formula	space group	system	method	remark	result
hexagonal V2CSb	P63/mmc	+4.5% (0001) biaxial strain, out-of-plane dimension fixed	hybrid DFT (HSE06)	-	D(E) averaged from about 0.2 eV below to about 0.2 eV above EF 0.522 states/eV per atom; energy relative to the unstrained structure 61.14 meV atom⁻¹; average of the two in-plane principal stresses (tension taken as positive) 14.82 GPa
orthorhombic In3Ga2NSb4	Imm2	-	DFT (LDA)	-	D(E) averaged from about 0.2 eV below to about 0.2 eV above EF 0.174 states/eV per atom
monoclinic BaCaMn4As4	Pm	-	DFT (PBEsol)	not the ground state	D(E) averaged from about 0.2 eV below to about 0.2 eV above EF 0.921 states/eV per atom; DOS spin polarization near EF -16.31 %; maximum local spin moment 2.932 μ_B
Mg2Sc6O	Fm-3m	at 3 GPa	WC	-	D(E) averaged from about 0.2 eV below to about 0.2 eV above EF 1.065 states/eV per atom
trigonal Hf2Zr2CN3	P3m1	pressurized to 1.5 GPa	DFT (PBEsol)	-	D(E) averaged from about 0.2 eV below to about 0.2 eV above EF 0.257 states/eV per atom
rhombohedral Ir3Te4	R-3m	-0.8% (11-20) biaxial strain	v2-sregTM	-	D(E) averaged from about 0.2 eV below to about 0.2 eV above EF 0.901 states/eV per atom
trigonal Ti2S3Te	P3m1	pressurized to 6 GPa	HSE06+D3(BJ)	-	D(E) averaged from about 0.2 eV below to about 0.2 eV above EF 0.232 states/eV per atom
LaInH6	R-3m	-	hybrid DFT (HSE06)	-	D(E) averaged from about 0.2 eV below to about 0.2 eV above EF 0.036 states/eV per atom
tetragonal MoSiC2	P-4m2	-	DFT (PBEsol)	-	D(E) averaged from about 0.2 eV below to about 0.2 eV above EF 0.671 states/eV per atom; mean Fermi speed 3.929 10⁵ m/s
L10 TiRh	-	-	r2SCAN+SOC	-	D(E) averaged from about 0.2 eV below to about 0.2 eV above EF 1.185 states/eV per atom
orthorhombic MoIrCu2Al2	Fmm2	-	optB88-vdW	-	D(E) averaged from about 0.2 eV below to about 0.2 eV above EF 0.606 states/eV per atom
rhombohedral Sn2Te3	R-3m	+3.6% (0001) biaxial strain, out-of-plane dimension fixed	r2SCAN+rVV10	-	D(E) averaged from about 0.2 eV below to about 0.2 eV above EF 0.546 states/eV per atom; average of the two in-plane principal stresses (tension taken as positive) 2.595 GPa
ZrCr2SiC4	P3m1	-	optB88-vdW	-	D(E) averaged from about 0.2 eV below to about 0.2 eV above EF 0.493 states/eV per atom
SiPd2	I4/mmm	+2.25% shear strain between [100] and [001]	DFT (PBEsol)	-	D(E) averaged from about 0.2 eV below to about 0.2 eV above EF 0.351 states/eV per atom; energy relative to the unstrained structure 1.559 meV atom⁻¹; shear stress 1.600 GPa
cubic YAuCu4	F-43m	-	PBEsol+U	-	D(E) averaged from about 0.2 eV below to about 0.2 eV above EF 0.549 states/eV per atom
tetragonal Fe4CoPd2Ni	I4/mmm	+2.4% (001) biaxial strain	DFT (LDA)	-	D(E) averaged from about 0.2 eV below to about 0.2 eV above EF 0.854 states/eV per atom; DOS spin polarization near EF -46.55 %; maximum local spin moment 2.688 μ_B; MAE per atom (> 0 for easy axis) 0.000 meV atom⁻¹; magnetocrystalline anisotropy constant K (K > 0 for an easy axis) 0.003 MJ/m³; orbital moment of the most magnetic element 0.065 μ_B